r2SCAN+rVV10 gives the (102) surface of NaNO3 [Pnma] a surface formation energy of 0.3 J/m2.
LDA predicts that the (111) surface of ZrAu [P4/nmm] has a surface formation energy of 1.9 J/m2.
r²SCAN predicts that a (10-11)-oriented surface of CaCu3 [R-3m, #166] has a surface formation energy of 1.0 J/m2.
r²SCAN predicts that a (10-11)-oriented surface of FeNi15Ga2Sb2 [R-3m, #166] has a surface formation energy of 1.8 J/m2.
r²SCAN gives a (100)-oriented surface of TlScW2O8 [P2/c, #13] a surface formation energy of 0.1 J/m2.
r²SCAN predicts that a (40-41)-oriented surface of ordered Ta0.25Nb0.75N [P-6m2, #187] has a surface formation energy of 3.0 J/m2.
r²SCAN predicts that a (001)-oriented surface of TiWFe4Al2 [P4/mmm, #123] (NSP calculation) has a surface formation energy of 3.4 J/m2.
r²SCAN predicts that a (110)-oriented surface of Hf9Ta7N24 [P2, #3] has a surface formation energy of 1.7 J/m2.
r²SCAN predicts that a (210)-oriented surface of VTcSi4 [P2_1/m, #11] has a surface formation energy of 2.2 J/m2.
r²SCAN gives a (112)-oriented surface of WFeSi [Pnma, #62] a surface formation energy of 2.1 J/m2.
r²SCAN predicts that a (110)-oriented surface of ZrTaRu2SbTe [P-4m2, #115] has a surface formation energy of 1.9 J/m2.
r²SCAN gives a (011)-oriented surface of LaY6MoSi8O28 [P1, #1] a surface formation energy of 1.2 J/m2.
r2SCAN+rVV10 predicts that a (103)-oriented surface of BaZrSb2 [I-42d, #122] (remark: perhaps lowered by a distortion) has a surface formation energy of 0.5 J/m2.
r²SCAN gives a (100)-oriented surface of Rb4Nb9O16 [Fmm2, #42] a surface formation energy of 0.2 J/m2.
r²SCAN gives the (001) surface of LaNiGe [P4/nmm] (no spin) a surface formation energy of 0.4 J/m2.
r²SCAN gives a (11-22)-oriented surface of 6H-BaTcO3 a surface formation energy of 1.4 J/m2.